Simulation summary

K3Cu2HgF9 (space group P-3m1)
functional: r2SCAN
density of states at the Fermi level with spin-orbit coupling: 0.12 per eV per atom

Ba5In3 (space group P4/ncc)
functional: r2SCAN
per-atom electron population of the occupied Ba(5p) states: 6.0
barycentre of the filled part of the Ba 5p band referenced to the Fermi energy: -14.35 eV
per-atom electron population of the occupied In(5s) states: 1.6
barycentre of the filled part of the In 5s band referenced to the Fermi energy: -4.90 eV
per-atom electron population of the occupied In(5p) states: 3.1
barycentre of the filled part of the In 5p band referenced to the Fermi energy: -0.81 eV

FrZnVP6O18 (space group P1)
functional: r2SCAN+U
E_hull: 0.0 meV per atom
density: 3.34 g/cm³
E_form (SOC): -2.435 eV per atom

Rh9IrZn2 (space group P4/mmm)
functional: r2SCAN
ρλ figure of merit along the worst transport axis: 12.2 ×10⁻¹⁶ Ω m²